Calculated properties

crystal  space group  system  functional  remark  result
the reaction AlI2* → AlI* + I* on Al/Co-terminated CoAl(110)  -  -  RPBE//rev-vdW-DF2  a bond is so stretched that an adsorbate may be little more than its pieces  activation barrier from the adsorbed reactant 0.16 eV
α-Al2O3  R-3c  H_i-C_O pair, charge 0, C1 symmetry, local vibrational mode: the highest of 2, mainly a stretch of C-H  HSE06 at r²SCAN's lattice  -  harmonic wavenumber 3158 cm-1
reaction Ta(N(CH3)2)4(NH3)* → Ta(N(CH3)2)4* + NH3* on N-terminated ε-TaN(10-11)  -  -  rev-vdW-DF2  this method puts whole depositions too far uphill  reaction energy (each species adsorbed separately) -1.69 eV
aqueous [MoO3Cl2(H2O)]²⁻ ion  -  geometry: distorted octahedral, multiplicity: 1  B3LYP-D4/C-PCM with no outer waters  -  O-H bond length of the most positive H 0.974 Å; zero-point energy 92.7 kJ/mol; coordination number of Mo 6
a-SiO2 (4.1 OH/nm²)  -  reaction [C2H3O2]* + Ti(NMe2)4 → NMe2* + [C2H3O2]Ti(NMe2)3 (Ti(NMe2)4 = tetrakis(dimethylamido)titanium) at a full inhibitor layer of acetic acid (bound by AcOH + OH* → C2H3O2* + H2O; 3.4 per nm²), supercell area 1.45 nm², p_gas = 10 Pa  transition-state theory on HSE06-D3(BJ)//r²SCAN+rVV10  not checked against measurements; from a constrained structure, not a true saddle; one patch of a glass that a learned potential made; the slab has a lower form; with estimated vibrations  Arrhenius activation energy of the reaction from the adsorbed state (250 °C) 0.86 eV; log10 of the rate constant of the reaction from the adsorbed state in s⁻¹ (250 °C) 0.1; log10 of the reverse rate constant in s⁻¹ (250 °C) 11.2; log10 of the reaction probability per collision (250 °C) -12.6
layered hexagonal (held flat) GaN with Zn on 16.7% of the cation sites and Hf on 16.7% of the cation sites  -  stress-free, one quasi-random Ga32Zn8Hf8N48 cell  PBEsol  not checked against measurements  energy relative to the wurtzite phase 265.4 meV per formula unit
tetragonal MoSi2  I4/mmm  C11b, uniaxial strain ⊥ (100), transverse lattice vectors fixed  PBEsol  past the first instability in r2SCAN  true tensile stress (at 18% tensile strain) 42.7 GPa; true tensile stress (at 21% tensile strain) 43.0 GPa; true tensile stress (at 24% tensile strain) 42.4 GPa; true tensile stress (at 27% tensile strain) 41.4 GPa
F on O's site in amorphous In-Ga oxide (In:Ga = 3:1)  -  at an O site originally bonded to Ga at 1.93 Å, In at 2.14 Å, In at 2.16 Å, In at 2.27 Å  r2SCAN  a learned potential made the glass; not checked against measurements; one site in one model; in a larger cell the conduction band may take its electrons  transition level below conduction band (+1/-1) -1.39 eV
Pca2_1 HfO2 (011) slab in vacuum (8 cation layers)  -  top and bottom surfaces each with 1 adsorbed HF per 37 Å² cell, polar direction c  r²SCAN on r²SCAN+rVV10 geometries  not checked against measurements  energy of the crystal that it was cut from relative to the bulk monoclinic (P21/c) phase 61.7 meV per cation
the aqueous equilibrium [Ru(NH3)3(H2O)3]²⁺ ⇌ [Ru(NH3)3(OH)(H2O)2]⁺ + H⁺  -  -  r²SCAN-D4/SMD//B3LYP-D4 with no outer waters and a literature proton hydration energy  the same calculation in ωB97M-V/SMD missed its lab check; the method's mean absolute error on like measurements is 4.0 log units  pKa at 25 °C 13.8
gaseous GaBr3(NHMe2)⁺  -  doublet, cation of: tribromo(dimethylamine)gallium  ωB97X-D3(BJ)  -  shortest Ga-Br distance (center to ligand) 2.226 Å; longest Ga-Br distance (center to ligand) 2.363 Å; Ga-N distance 1.987 Å; smallest Br-Ga-Br angle 76 degrees; largest Br-Ga-Br angle 125 degrees; smallest Br-Ga-N angle 106 degrees
Pd adatom on free-standing monolayer 2H-WSe2  -  -  HSE06  not checked against measurements  binding energy of the free neutral atom to the sheet (positive if bound) 1.35 eV
MoO2I2 + SiH4 → MoO(SiH3)(OH)I2 (addition, gas phase)  -  -  transition-state theory with Eckart tunneling on PBE0-D3(BJ)//ωB97X-D3(BJ)  not checked against measurements; may be far slower at low pressure  log10 of the rate constant in cm³ molecule⁻¹ s⁻¹ (100 °C, high-pressure limit) -34.6; log10 of the rate constant in cm³ molecule⁻¹ s⁻¹ (200 °C, high-pressure limit) -30.2; log10 of the rate constant in cm³ molecule⁻¹ s⁻¹ (300 °C, high-pressure limit) -27.2; log10 of the rate constant in cm³ molecule⁻¹ s⁻¹ (400 °C, high-pressure limit) -25.1
hydrogen interstitial (H_i) in a-In-Ga-Zn-O with In:Ga:Zn = 2:3:1  -  electron chemical potential at the CBM, ½H2 as the reservoir  HSE06 (relaxed in HSE06)  a learned potential made the glass; not checked against measurements  standard deviation over sites of the formation energy (charge +1) 0.24 eV; standard deviation over sites of the formation energy (charge -1, counting only the hydride at -1) 0.35 eV
reaction HF + Si(OH)(GeH3)2(SiH3) → SiF(OH)(GeH3)2 + SiH4 in aqueous solution  -  solutes in molecular (undissociated) form, 1 M in pure water, implicit solvation only  r²SCAN-D4/SMD//B3LYP-D4  checked against only a few measurements; the continuum hydrates HF too weakly  Gibbs energy of reaction at 25 °C -128.9 kJ/mol
transition state of the gas-phase protolysis MoH2Cp2 + HCOOH → MoH2(HCOO)Cp + CpH  -  on the singlet potential energy surface  ωB97X-D3(BJ)  -  H-C distance (forming bond) 1.13 Å; H-C Mayer bond order (forming bond) 0.86
TiCl4 on hydroxylated monoclinic ZrO2(001) with 7.5 bridging OH per nm²  -  adsorbed without dissociation, 0.93/nm²  r²SCAN+rVV10  at best metastable, as a reacted form is lower in r2SCAN+rVV10  net Bader charge on the adsorbate -0.22 e; vacuum level shift on adsorption 0.95 eV
SiF4 on Mo(110) with 14.3 preadsorbed Si atoms per nm²  -  periodic surface cell of 1.12 square nanometres  r²SCAN+rVV10//rev-vdW-DF2  the same calculation in rev-vdW-DF2 missed its lab check on clean surfaces  adsorption energy (negative if bound) -0.26 eV; change in adsorption energy from the clean surface (positive if weaker) 0.06 eV
Al(CH3)2I on Cu(111)  -  -  detailed balance with unit sticking on optB88-vdW//rev-vdW-DF2  the same calculation in rev-vdW-DF2 missed its lab check on binding energies  log10 of the desorption rate constant in s⁻¹ (200 °C) -0.1; log10 of the desorption rate constant in s⁻¹ (300 °C) 2.8; log10 of the desorption rate constant in s⁻¹ (400 °C) 4.9
the gas-phase reaction Bi(vinyl)3 → Bi(vinyl)2 + vinyl  -  -  ωB97M-V//PBE0-D3(BJ)  not checked against measurements  bond dissociation enthalpy at 298 K 234.1 kJ/mol; Gibbs energy of reaction at 298 K and 1 bar 179 kJ/mol; Gibbs energy of reaction at 500 K and 1 bar 142 kJ/mol; Gibbs energy of reaction at 700 K and 1 bar 105 kJ/mol
gas-phase reaction CH2CHCHCCH2 → CH2CCHCCH + H2  -  -  r²SCAN-D4//PBE0-D3(BJ)  the same calculation in ωB97M-V missed its lab check on main-group barriers  activation enthalpy at 298 K (one step) 329.0 kJ/mol
hexagonal Pd2Si  P-62m  nitrogen trapped by the silicon vacancy, the lowest of the inequivalent Si sites, N next to 1 Si and 3 Pd, host Si displaced off the lattice sites, including the vacancy's formation, N taken from N2 gas, removed Si referred to the pure element  r²SCAN+rVV10 on rescaled r²SCAN geometries  not checked against measurements; the whole cell distorts, so it may depend much on the cell's size  solution energy (without zero-point energy) 3.73 eV; solution energy (with zero-point energy from r2SCAN) 3.73 eV
reactant complex of the gas-phase oxidative addition Pt(acac)2 + HCl → PtH(acac)2Cl  -  singlet; acac: acetylacetonate  ωB97M-V//ωB97X-D3(BJ)  not checked against measurements  enthalpy at 298 K relative to the separated reactants -28.9 kJ/mol
clean W(110) surface  -  C atom (bonded to H, 2 C and Hf; one of 5 alike) of intact adsorbed HfCp(NMe2)3, coverage = 0.88/nm2  RPBE ΔSCF on r²SCAN+rVV10 geometries  not checked against measurements; the hole is probably overscreened in this small cell; a charge-transfer final state, so the main line may lie higher  core-level C 1s binding-energy shift (relative to C bonded to H, 2 C and Hf in gaseous HfCp(NMe2)3, after adding the adsorbate-free surface's work function) -0.03 eV